Within ωB97M-V//ωB97X-D3(BJ), the gas-phase dissociative electron attachment e⁻ + Cu(OH)(iPr-amd) → Cu(iPr-amd)⁻ (rearranged) + OH (iPr-amd: N,N'-diisopropylacetamidinato) (remark: not checked against measurements; the double hybrid and the other functionals disagree) is found to have a 0 K thermochemical limit for the reaction of 2.37 eV.

Within ωB97M-V//ωB97X-D3(BJ), the gas-phase oxidative addition Ir(hfac)(CO) + CH3OH → IrH(CH3O)(hfac)(CO) (hfac: hexafluoroacetylacetonate) (remark: this method missed its lab check on transition metals' reaction enthalpies) is found to have a reaction enthalpy ΔH_r (298 K) of -124.2 kJ mol⁻¹, a ΔG of reaction at 100 °C and 1 bar of -60.8 kJ mol⁻¹, a ΔG of reaction at 200 °C and 1 bar of -43.3 kJ mol⁻¹, a ΔG of reaction at 300 °C and 1 bar of -26.1 kJ mol⁻¹ and a ΔG of reaction at 400 °C and 1 bar of -8.9 kJ mol⁻¹.

Within ωB97M-V/C-PCM//B3LYP-D4, the cleavage of the Si–H bond in Si(SiH3)3-H (Si cluster model) by aqueous HF2⁻ (no explicit water beyond the model, etchant concentration 1 mol·L⁻¹, associative mechanism) (remark: this method missed its lab check; the change with temperature is unreliable; with so few waters the barrier may be far off) is found to have a log10 of the per-bond transition state theory rate in s⁻¹ at 80 °C in 1 M etchant of 0.6.

Within optB88-vdW//rev-vdW-DF2, the reaction Hf(N(CH3)2)3(Cp)* + H* → Hf(N(CH3)2)3* + CpH* on Si-terminated HfSi(210) (axes b < c < a) (remark: the same calculation in rev-vdW-DF2 missed its lab check; the path may rise further; only an estimate, as no saddle converged) is found to have an activation energy relative to the separately adsorbed reactants of 0.54 eV.

B_Si at the vacancy-type Frank partial in cubic Si in Fd-3m (Burgers vector 1/3⟨111⟩, line along ⟨110⟩, fault plane (111), core structure: 5/7 ring, with every atom fourfold, one defect per 15.4 Å of line) was studied in DFT (r2SCAN), where its nearest-neighbour distance of B in the bulk, charge state -1 equals 2.08 Å and its Löwdin partial charge of B in the bulk for the -1 charge state equals -0.76 e.

Within r²SCAN on HSE06 geometries, Ta_i in alpha-Al2O3 (charge 0, spin 1/2, about C1 symmetry, nucleus: O with 3 Al at 1.81 to 1.93 Å and 1 Ta at 2.18 Å, 2.18 Å from the atom with the most spin) (remark: the sign means little, as η is near 1) is found to have an eQV_zz/h at the ¹⁷O nucleus of -1.34 MHz.

Within RPBE ΔSCF on r²SCAN+rVV10 geometries, a C atom (in a molecule with no bond to the surface; bonded to H and 2 C; one of 4 alike) of intact adsorbed benzotriazole on Ru(0001), with a full layer of H in fcc hollows (coverage 0.99 per nm²) (remark: its lab check passed, but had no case like this; a charge-transfer final state, so the main line may lie higher) is found to have a C 1s binding energy (referenced to the Fermi level, calibrated to one measured line) of 284.16 eV.

a single Nb adatom on bare GaN(10-10) (unreacted with the surface) was studied in rev-vdW-DF2 (remark: the same calculation in r2SCAN+rVV10 missed its lab check; the intact adatom is only metastable; the program warned about an electronic state), where its −E_ads, relative to the free atom (positive for stable adsorption) equals 5.47 eV.

The band of the rock of SiH2 bonded to two O (mixed with the skeletal bend at SiH2 bonded to two O; one mode per cell) at the reacting site after the step O-H* + O-SiH2(NEt2)* → (O)2SiH2* + HNEt2 (earlier: SiH2(NEt2)2 binds at O-H and loses NEt2 as HNEt2) on amorphous InGaZnO4 with 6.9 OH per nm² (1.2 nm² cell) was studied in rev-vdW-DF2 (remark: not checked against measurements; one small patch, and a learned potential made the glass; the product may have lower forms), where its IR intensity per cell with the field normal to the surface equals 27 km/mol.

An Al atom (bonded to 4 O at 1.71 to 1.86 Å; 2.8 Å from the defect's centre; 0.7 Å into the amorphous Al2O3 from the interface) at an O vacancy (charge +2; 0.5 Å into the amorphous Al2O3 from the interface) in a stack of amorphous Al2O3/amorphous SiO2 heterostructure was studied in PBEsol ΔSCF on HSE06 geometries (remark: atoms' shifts narrowly missed their lab check; one small model of the interface; includes a wider rearrangement of the stack; the frozen core made Al's shifts 12% off in test molecules), where its XPS binding-energy shift of Al 2p from the same atom's defect-free value equals 1.20 eV, its initial-state contribution to the Al 2p core-level shift relative to the same atom without the defect equals 1.27 eV and its final-state contribution to the Al 2p core-level shift relative to the same atom without the defect equals -0.07 eV.

The Mg_Zr-Y_Zr associate in baddeleyite (ZrO2) (charge 0, spin 1/2, about C1 symmetry, nucleus: O with 3 Zr at 2.06 to 2.16 Å, 3.33 Å from the atom with the most spin) was studied in hybrid DFT (HSE06), where its ¹⁷O hyperfine coupling (A_xx + A_yy + A_zz)/3 equals -12.9 MHz, its electron–nuclear dipolar coupling constant T for ¹⁷O (A∥ = A_iso + 2T) equals -10.9 MHz, its eQV_zz/h at the ¹⁷O nucleus equals 0.65 MHz, its quadrupolar asymmetry parameter η_Q equals 0.75, its site spin magnetisation (Voronoi-cell integration) equals 0.062 electrons and its s-orbital spin population in the atom's PAW sphere equals 0.002 electrons.

an O vacancy near the interface of orthorhombic HfO2(100) on amorphous Al2O3 (at a depth of 0.1 Å in amorphous Al2O3 from interface 2, with 2 Al and 2 Hf nearest neighbors) was studied in hybrid DFT (HSE06) (remark: one site in one model; the glass itself may hold the carrier; this method missed its lab check), where its thermodynamic transition level (0/-1) with respect to the valence band maximum of orthorhombic HfO2 equals 5.37 eV, its (0/-1) defect level below E_C of o-HfO2 equals 0.66 eV, its Fermi level above the amorphous Al2O3 VBM at which charge states 0 and -1 have equal formation energy equals 4.87 eV, its trap depth below the conduction band of amorphous Al2O3, 0/-1 transition equals 0.56 eV, its thermodynamic transition level (-1/-2) with respect to the valence band maximum of orthorhombic HfO2 equals 5.47 eV and its (-1/-2) defect level below E_C of o-HfO2 equals 0.56 eV.